Computed values

Task: estimate the DFT-PBEsol result for grain boundary diffusion of F along the Σ5 (210)[001] symmetric tilt grain boundary in fcc Rh (remark: the same calculation in r2SCAN missed its lab check).
Answer: E_seg relative to the most stable bulk Rh site (negative = bound) -1.39 eV